Computed values

bulk crystalline FeF$_3$ in R-3c, etch reaction FeF3(s) + 2 HCl(g) → FeFCl2(g) + 2 HF(g) by r2SCAN+rVV10 -> overall reaction energy per removed atom 2.32 eV
bulk CdF2 in Fm-3m, etch reaction CdF2(s) + 2 H(Me2amd)(g) → Cd(Me2amd)2(g) + 2 HF(g) (Me2amd = N,N'-dimethylacetamidinate) by HSE06-D3(BJ)//r2SCAN+rVV10 (remark: only r2SCAN+rVV10 has a lab check's verdict) -> overall reaction energy per removed atom 2.73 eV
LaCl$_3$ (10$\bar{1}$0), reaction La* + 3 Cl* + 3 CH3COOH(g) → La vacancy + La(CH3COO)3(g) + 3 HCl(g) at a top La atom (originally bonded to 8 Cl), surface unit cell of 1.96 nm² by RPBE//r2SCAN+rVV10 (remark: r2SCAN+rVV10 missed its lab check on which materials etch) -> overall reaction energy per removed atom 2.12 eV
bulk crystalline MnCl$_2$ in R-3m, etch reaction MnCl2(s) + 2 N2H4(g) → MnCl2(N2H4)2(g) by r2SCAN+rVV10 -> overall reaction energy per removed atom -0.09 eV
five-coordinate site of α-AlF$_3$(01$\bar{1}$2), reaction Al* + 3 F* + CH3COOH(g) → Al vacancy + AlF2(CH3COO)(g) + HF(g) at a top Al atom (originally bonded to 5 F), surface unit cell of 1.92 nm² by ωB97M-V//r2SCAN+rVV10 (remark: r2SCAN+rVV10 missed its lab check on which materials etch) -> overall reaction energy per removed atom 4.98 eV
LiF (100), reaction Li* + F* + CF3COOH(g) → Li vacancy + Li(CF3COO)(g) + HF(g) at a top Li atom (originally bonded to 5 F), surface unit cell of 1.18 nm² by ωB97M-V//r2SCAN+rVV10 (remark: r2SCAN+rVV10 missed its lab check on which materials etch) -> overall reaction energy per removed atom 3.45 eV
SrF$_2$ (111), reaction Sr* + 2 F* + 2 SiI4(g) → Sr vacancy + SrI2(g) + 2 SiFI3(g) at a top Sr atom (originally bonded to 7 F), surface unit cell of 1.29 nm² by HSE06-D3(BJ)//r2SCAN+rVV10 (remark: r2SCAN+rVV10 missed its lab check on which materials etch) -> overall reaction energy per removed atom 4.92 eV
bulk crystalline YF$_3$ in Pnma, etch reaction YF3(s) + CO(g) → YF3(CO)(g) by RPBE//r2SCAN+rVV10 (remark: only r2SCAN+rVV10 has a lab check's verdict) -> overall reaction energy per removed atom 2.22 eV
bulk BaF2 in Fm-3m, etch reaction BaF2(s) + 2 HI(g) → BaI2(g) + 2 HF(g) by RPBE//r2SCAN+rVV10 (remark: only r2SCAN+rVV10 has a lab check's verdict) -> overall reaction energy per removed atom 2.28 eV
fluorinated α-Al2O3(0001), with 15.3 F per nm², reaction Al* + 3 F* + NH3(g) → Al vacancy + AlF2(NH2)(g) + HF(g) at a top Al atom (originally bonded to 3 O and 3 F), 1.37 nm² cell by r2SCAN+rVV10 (remark: this method missed its lab check on which materials etch) -> overall reaction energy per removed atom 5.72 eV
GaF$_3$(01$\bar{1}$2) (6-fold coordinated site), reaction Ga* + 3 F* + HBr(g) → Ga vacancy + GaF2Br(g) + HF(g) at a top Ga atom (originally bonded to 6 F), surface unit cell of 2.01 nm² by rev-vdW-DF2//r2SCAN+rVV10 (remark: r2SCAN+rVV10 missed its lab check on which materials etch) -> overall reaction energy per removed atom 3.07 eV
β-PbF$_2$ (111) surface, reaction Pb* + 2 F* + Zn(C2H5)2(g) → Pb vacancy + PbF(C2H5)(g) + ZnF(C2H5)(g) at a top Pb atom (originally bonded to 7 F), surface unit cell of 1.35 nm² by ωB97M-V//r2SCAN+rVV10 (remark: r2SCAN+rVV10 missed its lab check on which materials etch; may include a rearrangement of the surface; the vacancy's form may be peculiar to r2SCAN+rVV10) -> overall reaction energy per removed atom 3.19 eV